| crystal | symmetry | case | theory | remark | result | experiment |
|---|---|---|---|---|---|---|
| trigonal WMoSe3Te | P-3m1, #164 | - | r²SCAN+rVV10 | - | calculated min. direct gap 1.161 eV | - |
| monoclinic Y2In4O9 | Cm, #8 | +1% biaxial strain in the (001) plane | HSE06 | - | calculated min. direct gap 3.064 eV | - |
| monoclinic Al5P3As2 | C2, #5 | on the lattice of Ga5P3As2 | HSE06@PBE | - | calculated min. direct gap 2.577 eV | - |
| Mg2C3 | Pnnm | - | B3LYP | - | calculated min. direct gap 4.008 eV; median optical transition energy 6.294 eV | - |
| monoclinic C2F4 (tetrafluoroethylene) | P21/c, #14 | - | DD-PBE0 | - | calculated min. direct gap 9.749 eV | - |
| gamma-CuI | F-43m | - | PBE0 | - | calculated min. direct gap 2.736 eV | band gap 2.95 eV (sphalerite, 298 K, direct) |
| NaZrPO5 | C2/c | +1.2% biaxial strain in the (001) plane | DD-r²SCANH | - | calculated min. direct gap 7.458 eV; median optical transition energy 13.77 eV | - |
| rhombohedral CuInSi2O6 | R3, #146 | - | sX-LDA | - | calculated min. direct gap 3.007 eV | - |
| triclinic C15Bi2O15W3 | P-1, #2 | - | HSE06 | - | calculated min. direct gap 2.775 eV | - |
| rhombohedral CdGa4P4S | R3m, #160 | - | HSE06 | - | calculated min. direct gap 2.426 eV | - |
| triclinic C2Cl16Si6 | P-1, #2 | at 1.5 GPa | DD-RSH-CAM | - | calculated min. direct gap 7.596 eV | - |
| Kr | P63/mmc | at 8 GPa | rVV10 | - | calculated min. direct gap 7.384 eV | Kr (solid, Fm-3m) at ambient pressure: band gap 11.6 eV (single crystal) |
| cubic KYbBr3 | Pm-3m, #221 | - | r²SCAN+SOC | 4f levels left out | calculated min. direct gap 4.745 eV | - |
| stannite-type Cu2CdSiTe4 | - | -4.5% biaxial strain in the (100) plane | r²SCAN | - | calculated min. direct gap 0.626 eV | - |
| cinnabar-type mercuric oxide | - | +1.5% biaxial strain in the (10-10) plane | vdW-DF-C09 | - | calculated min. direct gap 0.630 eV | - |
| chalcopyrite magnesium silicon phosphide | - | +1% uniaxial strain along [100] | HSE06 | - | calculated min. direct gap 1.960 eV; hole effective mass (harmonic mean over directions) 0.353 m_e; median optical transition energy 5.616 eV; E_strain 0.518 meV/atom; uniaxial stress σ (positive in tension) 0.821 GPa | unstrained MgSiP2 (chalcopyrite, I-42d): band gap 2.03 eV |
| monoclinic Li3SbO4 (lithium orthoantimonate) | C2/m, #12 | - | QSGW | - | calculated min. direct gap 6.234 eV | - |
| MnRh2S4 | Fd-3m | - | HSE06 | - | calculated min. direct gap 1.931 eV; highest spin moment of any atom 4.386 μB | - |
| monoclinic BaSr2Mg3O6 | C2, #5 | +4.5% shear strain between [100] and [010] | HSE06 | - | calculated min. direct gap 4.795 eV; hole effective mass (harmonic mean over directions) 2.784 m_e; E_strain 4.249 meV/atom; shear stress 1.912 GPa | - |
| monoclinic Cu2SiSe3 | Cc, #9 | +1.5% biaxial strain in the (100) plane | LC-ωPBE | - | calculated min. direct gap 6.037 eV; median optical transition energy 10.47 eV | - |
| ZrSn2S2Se4 | Cm | at 2 GPa | ωB97X | - | calculated min. direct gap 5.740 eV | - |
| thortveitite-type indium germanate | C2/m, #12 | -3.6% biaxial strain in the (100) plane | HSE06 | - | calculated min. direct gap 4.012 eV; E_strain 22.32 meV/atom; average in-plane stress (σxx + σyy)/2 (tensile > 0) -7.463 GPa | unstrained In2Ge2O7 (C2/m): band gap 4.43 eV |
| tetragonal PbCdF4 | P4/mmm, #123 | - | HSE06 | - | calculated min. direct gap 5.230 eV; hole effective mass (harmonic mean over directions) 2.230 m_e | - |
| orthorhombic CClF3 (chlorotrifluoromethane) | Cmc21, #36 | at 4 GPa | r²SCAN+D3(BJ) | - | calculated min. direct gap 7.204 eV | - |
| triclinic C14H14N4O6 | P-1, #2 | - | RS-DDH | - | calculated min. direct gap 5.049 eV | - |
| tetragonal BSb (boron antimonide) | P42/mnm, #136 | - | HSE06 | - | calculated min. direct gap 1.353 eV; hole effective mass (harmonic mean over directions) 0.268 m_e | - |
| monoclinic GeCl3F3Si | C2/m, #12 | - | LC-ωPBE | - | calculated min. direct gap 11.97 eV | - |
| trigonal Mg2SnS2Te | P3m1, #156 | - | TASK | - | calculated min. direct gap 2.820 eV | - |
| triclinic Sn4SiCGe4 | P1, #1 | -0.5% biaxial strain in the (001) plane | HSE06 | - | calculated min. direct gap 0.493 eV | - |
| monoclinic C14H24Ge2 | C2/m, #12 | - | mTASK | - | calculated min. direct gap 6.073 eV | - |
| rhombohedral Sn2HgZn2Te5 | R3m, #160 | - | HSE06 | - | calculated min. direct gap 0.876 eV | - |
| AlB5N6 | P3m1 | -3.6% biaxial strain in the (10-10) plane, other dimensions held | PBE0@PBE | - | calculated min. direct gap 7.026 eV | - |